Simulation summary

Calculations on the (221) surface of YPd4Au7 (space group P-1) with r²SCAN yield a WF of 4.5 eV.
With r²SCAN+rVV10, we obtain for InNbF₈ (space group P1, triclinic) a volume per atom of 15 A^3/atom.
Calculations on WN2 (space group P-6m2) with r²SCAN yield a bulk modulus B of 376 GPa.
With r²SCAN, we obtain for Co₅Pt₂Ga (space group Amm2, orthorhombic) a density of 12.53 g/cm^3, a decomposition energy ΔEd (compound minus competing phases) of 142 meV per atom, an atomisation energy per atom of 4.82 eV/atom and a total density of states (TDOS) at EF of 0.59 per eV per atom.
With r²SCAN, we obtain for RuOs₂O₆ (space group P4₂/mnm, tetragonal) a largest atom-resolved magnetic moment of 0.27 Bohr magnetons, a spontaneous magnetization of 0.02 T and a Fermi-level spin polarization magnitude of 9 %.
With r²SCAN+rVV10, we obtain for Ge₂WO₇ (space group P2₁/c, monoclinic) a density of 7.35 g/cm^3, a decomposition energy ΔEd (compound minus competing phases) of 54 meV per atom and an atomisation energy per atom of 5.67 eV/atom.
With r²SCAN, we obtain for FeAlSi (space group P4mm, tetragonal) an E_form of -0.2 eV/atom.
Calculations on CoTiW₂S₆ (space group P6₃/mcm, hexagonal) with r²SCAN+rVV10 yield a magnetic moment per atom of 0.0 Bohr magnetons per atom.
With r²SCAN, we obtain for the (11-21) facet of NbV₃Cr₄Al₄ (space group P-3m1, trigonal) a γ_surf of 2.3 J/m2.
Calculations on BaSb2Te4 (space group P21/c) with HSEsol yield a volume per atom of 35 A^3/atom.
Calculations on the (102) surface of SrPb3OSe3 (space group P4/mmm) with r²SCAN+rVV10 (remark: perhaps lowered by a distortion) yield a γ_surf of 0.2 J/m2.
Calculations on CuNiF₈ (space group C2/c, monoclinic) with r²SCAN yield a largest atom-resolved magnetic moment of 1.17 Bohr magnetons and an energy by which FM order is favored over the best competing order of -14 meV per magnetic atom.
With r²SCAN, we obtain for Sr₃Cu₂O₄ (space group Cmcm, orthorhombic) a density of 5.57 g/cm^3, a decomposition energy ΔEd (compound minus competing phases) of 58 meV per atom, an atomisation energy per atom of 4.87 eV/atom and a total density of states (TDOS) at EF of 0.08 per eV per atom.
With r²SCAN, we obtain for ZnIn₂As₂Te (space group Cc, monoclinic) an E_form of -0.4 eV/atom.
Calculations on Fe₂Co₃Sn (space group P-3m1, trigonal) with r²SCAN yield a magnetic moment per atom of 1.8 Bohr magnetons per atom.
Calculations on ScTiPt2 (space group P-1) with r²SCAN yield a volume per atom of 17 A^3/atom.